Computed values

- Tl2(C2H2O4)(C2O4) in P21/c: r2SCAN+rVV10 and r2SCAN wavenumber ν̃ of the most intense IR line 2637 cm⁻¹, intensity of the strongest infrared line 6424 km/mol, ΣI_IR 18538 km/mol, highest polar LO phonon frequency 2733 cm⁻¹
- tetragonal Ta₂Co₂AlSb in I-42d: DFT (r2SCAN) wavenumber ν̃ of the most intense IR line 273 cm⁻¹, intensity of the strongest infrared line 952 km/mol, ΣI_IR 4163 km/mol, highest polar LO phonon frequency 359 cm⁻¹
- monoclinic LaScGe₂O₇ in C2: DFT (r2SCAN) wavenumber ν̃ of the most intense IR line 740 cm⁻¹, intensity of the strongest infrared line 1306 km/mol, ΣI_IR 9137 km/mol, highest polar LO phonon frequency 862 cm⁻¹
- monoclinic Pd(SeO₃)₂ in P2₁/c: DFT (r2SCAN) wavenumber ν̃ of the most intense IR line 646 cm⁻¹, intensity of the strongest infrared line 1757 km/mol, ΣI_IR 7193 km/mol, highest polar LO phonon frequency 794 cm⁻¹
- Bi6Cr2O15 in Ccc2: DFT (r2SCAN) wavenumber ν̃ of the most intense IR line 518 cm⁻¹, intensity of the strongest infrared line 1878 km/mol, ΣI_IR 20937 km/mol, highest polar LO phonon frequency 978 cm⁻¹
- Na2Ca3Al2F14 in I213: DFT (r2SCAN) wavenumber ν̃ of the most intense IR line 608 cm⁻¹, intensity of the strongest infrared line 1562 km/mol, ΣI_IR 5630 km/mol, highest polar LO phonon frequency 685 cm⁻¹
- LaCrO4(OH) in P21/c: DFT (r2SCAN) wavenumber ν̃ of the most intense IR line 952 cm⁻¹, intensity of the strongest infrared line 638 km/mol, ΣI_IR 5774 km/mol, highest polar LO phonon frequency 3718 cm⁻¹
- gamma-tungsten(VI) oxide: DFT (r2SCAN) wavenumber ν̃ of the most intense IR line 598 cm⁻¹, intensity of the strongest infrared line 2026 km/mol, ΣI_IR 9288 km/mol, highest polar LO phonon frequency 1047 cm⁻¹
- orthorhombic cesium ruthenate (Cs₂RuO₄) in Pnma: r2SCAN and HSE06 wavenumber ν̃ of the most intense IR line 769 cm⁻¹, intensity of the strongest infrared line 654 km/mol, ΣI_IR 2479 km/mol, highest polar LO phonon frequency 847 cm⁻¹
- trigonal Sr₃Mg₂Cu₂P₄ in P-3m1: DFT (r2SCAN) wavenumber ν̃ of the most intense IR line 336 cm⁻¹, intensity of the strongest infrared line 1446 km/mol, ΣI_IR 4519 km/mol, highest polar LO phonon frequency 370 cm⁻¹
- tetragonal MgGa₂SnN₄ in I-42m: DFT (r2SCAN) wavenumber ν̃ of the most intense IR line 521 cm⁻¹, intensity of the strongest infrared line 4349 km/mol, ΣI_IR 7186 km/mol, highest polar LO phonon frequency 720 cm⁻¹
- monoclinic Gd₂WO₆ in P2/c: r2SCAN and HSE06 wavenumber ν̃ of the most intense IR line 338 cm⁻¹, intensity of the strongest infrared line 1513 km/mol, ΣI_IR 9849 km/mol, highest polar LO phonon frequency 850 cm⁻¹
- tetragonal SrAl₂Te₄ in P4/nbm: r2SCAN+rVV10 and r2SCAN wavenumber ν̃ of the most intense IR line 288 cm⁻¹, intensity of the strongest infrared line 942 km/mol, ΣI_IR 1955 km/mol, highest polar LO phonon frequency 370 cm⁻¹
- orthorhombic SrLaCuSe₃ in Cmcm: r2SCAN+rVV10 and r2SCAN wavenumber ν̃ of the most intense IR line 147 cm⁻¹, intensity of the strongest infrared line 426 km/mol, ΣI_IR 1247 km/mol, highest polar LO phonon frequency 214 cm⁻¹
- trigonal CsFe₃(SeO₃)₂F₆ in P-3m1: r2SCAN+U and HSE06 wavenumber ν̃ of the most intense IR line 672 cm⁻¹, intensity of the strongest infrared line 4417 km/mol, ΣI_IR 10776 km/mol, highest polar LO phonon frequency 840 cm⁻¹
- CaGa4O7 in Pmn21: DFT (r2SCAN) wavenumber ν̃ of the most intense IR line 596 cm⁻¹, intensity of the strongest infrared line 1073 km/mol, ΣI_IR 6509 km/mol, highest polar LO phonon frequency 803 cm⁻¹
- Sc3AlO6 in R-3: DFT (r2SCAN) wavenumber ν̃ of the most intense IR line 401 cm⁻¹, intensity of the strongest infrared line 1986 km/mol, ΣI_IR 9856 km/mol, highest polar LO phonon frequency 762 cm⁻¹
- FeGa2Se4 in P-42m: r2SCAN and PBEsol+U wavenumber ν̃ of the most intense IR line 217 cm⁻¹, intensity of the strongest infrared line 456 km/mol, ΣI_IR 1193 km/mol, highest polar LO phonon frequency 289 cm⁻¹
- Cs2HgF4 in I4/mmm: DFT (r2SCAN) wavenumber ν̃ of the most intense IR line 341 cm⁻¹, intensity of the strongest infrared line 372 km/mol, ΣI_IR 1285 km/mol, highest polar LO phonon frequency 383 cm⁻¹
- rhombohedral Ag₃WO₃F₃ in R3: DFT (r2SCAN) wavenumber ν̃ of the most intense IR line 766 cm⁻¹, intensity of the strongest infrared line 2471 km/mol, ΣI_IR 4630 km/mol, highest polar LO phonon frequency 894 cm⁻¹
- tetragonal Na₂SrP₄O₁₂ in P4/nbm: DFT (r2SCAN) wavenumber ν̃ of the most intense IR line 954 cm⁻¹, intensity of the strongest infrared line 4094 km/mol, ΣI_IR 11462 km/mol, highest polar LO phonon frequency 1349 cm⁻¹
- orthorhombic Sr₂YNi₂AlO₇ in Ima2: r2SCAN+U and HSE06 wavenumber ν̃ of the most intense IR line 336 cm⁻¹, intensity of the strongest infrared line 958 km/mol, ΣI_IR 8299 km/mol, highest polar LO phonon frequency 889 cm⁻¹
- tetragonal RbLaMo₂O₈ in P4/nnc: DFT (r2SCAN) wavenumber ν̃ of the most intense IR line 790 cm⁻¹, intensity of the strongest infrared line 2979 km/mol, ΣI_IR 9309 km/mol, highest polar LO phonon frequency 927 cm⁻¹
- orthorhombic yttrium borate (YBO₃) in Cmcm: DFT (r2SCAN) wavenumber ν̃ of the most intense IR line 997 cm⁻¹, intensity of the strongest infrared line 899 km/mol, ΣI_IR 4711 km/mol, highest polar LO phonon frequency 1201 cm⁻¹